DFT results

crystal & space group & system & functional & remark & result \\
\hline
Cu3 Sn1 & P6₃/mmc & Mn-for-Cu substitution (Mn_Cu), 1 in 18 & BEEF-vdW & - & density of states within about 0.4 eV of the Fermi level 0.313 states/eV per atom; spin polarisation near the Fermi level -10.25 %; net spin moment of the cell 3.563 μB; largest spin moment on one atom 3.422 μB \\
Ge3 O12 Si1 Zn4 & R3 & - & rigid-ion Morse (force field) & - & transverse speed of sound in a polycrystal 4.279 km/s; elastic Debye temperature 676.3 K \\
Mo1 Pt4 V1 & Pmmm & - & DFT-r2SCAN & - & reflectance at 589 nm 63.90 %; refractive index at 589 nm 5.055; extinction coefficient at 589 nm 4.399; refractive index at 193 nm 1.126; extinction coefficient at 193 nm 2.103 \\
Ag2 Ba8 Pt1 Rh1 & P2/m & neutral interstitial Rh (Rhᵢ), 24-atom cell & DFT-PBEsol & - & density of states within about 0.4 eV of the Fermi level 0.614 states/eV per atom \\
Sn7Si9 & Cm & neutral Sn vacancy (site 5 of 7), 48-atom cell & DFT-PBEsol & doubtful: the moment doesn't fit the electron count, so bands are partly filled on this k-mesh & net spin moment of the cell 0.500 μB; largest spin moment on one atom 0.051 μB \\
MgTiF₆ (magnesium fluorotitanate) & R3̄ & Ga-for-Ti substitution (Ga_Ti), 1 in 4 & optPBE-vdW & doubtful: it includes the strain energy of another functional's geometry & substitution energy 7.62 eV \\
(001) Co1 Ge2 La1 surface & Cmcm & 10.5 Å film & DFT (LDA) & doubtful & work function 3.99 eV \\
B1 Pt2 & P6₃/mmc & Be-for-Pt substitution (Be_Pt), 1 in 16 & DFT-r2SCAN & - & density of states within about 0.4 eV of the Fermi level 0.402 states/eV per atom \\